Simulation summary

crystal; space group; theory; remark; formation energy referenced to the P41212 phases of GeO2 and GeSe2 [meV per atom]
triclinic Ge4Se5O3; P1; vdW-DF-cx; doubtful: it includes the strain energy of another functional's geometry; 76.11